monoclinic Al2CoNi (001) (No. 4), 13.7 Å film; r2SCAN (remark: doubtful: it includes the strain energy of another functional's geometry); surface energy: 2.71 J/m²
MgCd2O3 (P-3m1), (10-10) surface, 11.2 Å film; LDA (remark: doubtful: it includes the strain energy of another functional's geometry); surface energy: 1.97 J/m²
Zr4AlPb (P-6m2), (11-20) surface, 10.0 Å film; PBEsol; surface energy: 1.53 J/m²
hexagonal Ir3Pt (0001) (No. 194), 6.7 Å film; PBEsol; surface energy: 2.22 J/m²
monoclinic B4N3P (010) (No. 8), 5.4 Å film; PET-MAD-S 1.6 (machine-learned potential); surface energy: -1.23 J/m²
rhombohedral CdHgSeTe (11-20) (No. 160), 4.5 Å film; PBEsol; surface energy: 0.18 J/m²
tetragonal CuLaOSb (100) (No. 129), 8.2 Å film; PBE; surface energy: 0.62 J/m²
CdHgZnTe3 (Imm2), (010) surface, 11.4 Å film; MACE-MPA-0 (machine-learned potential); surface energy: 0.14 J/m²
Ni2AlAs (Pmn21), (100) surface, 5.3 Å film; PBE; surface energy: 1.43 J/m²
tetragonal C3NbTaW (110) (No. 107), 4.4 Å film; PET-MAD-S 1.6 (machine-learned potential); surface energy: 1.47 J/m²
orthorhombic CN2Nb3 (001) (No. 71), 14.1 Å film; PET-MAD-S 1.6 (machine-learned potential); surface energy: 2.00 J/m²
rhombohedral CNNaO (11-20) (No. 160), 5.2 Å film; SevenNet-0 (machine-learned potential); surface energy: 0.21 J/m²
WTiO4 (I-4m2), (100) surface, 7.8 Å film; PBEsol; surface energy: 1.03 J/m²
rhombohedral B6P (10-11) (No. 166), 9.5 Å film; LDA (remark: doubtful: it includes the strain energy of another functional's geometry); surface energy: 3.61 J/m²
tetragonal PbPd2Y2 (100) (No. 127), 11.6 Å film; r²SCAN+rVV10 (remark: doubtful: it includes the strain energy of another functional's geometry); surface energy: 1.42 J/m²
monoclinic KSb (010) (No. 14), 14.2 Å film; PBE; surface energy: 0.33 J/m²